Calculated properties

Calculations on Ti₁₂Al₃CdP₂ (titanium aluminum cadmium phosphide) (P6̄, no. 174) with DFT (r2SCAN) yield a near-Fermi-level density of states (DOS, window half-width ≈ 0.4 eV) of 0.912 states/eV per atom and an excess enthalpy over a mechanical mixture of P6̄2m Ti₆Cd₂P and P6̄2m Ti₆Al₂P of 4.667 meV atom⁻¹.
With PET-OMat-S (machine-learned potential), we obtain for the Hf-Ir-Co compound Hf₂IrCo₂ (P4/mbm, no. 127) a G_H of 57.11 GPa, a Young's modulus (Voigt–Reuss–Hill average) of 155.3 GPa, a single-crystal elastic constant C11 of 264.4 GPa, a single-crystal elastic constant C12 of 169.1 GPa, a single-crystal elastic constant C13 of 148.1 GPa and a single-crystal elastic constant C33 of 216.6 GPa.